compound & symmetry & functional & density of states N(E) averaged over approximately E$_{F}$ ± 0.4 eV [states/eV per atom] & spin polarization near the Fermi level [%] & highest spin moment of any atom [μ_B] \\
\hline
MnRuIrGe & F$\bar{4}$3m, no. 216 & GGA-PBEsol & 0.534 & 89.44 & 3.366 \\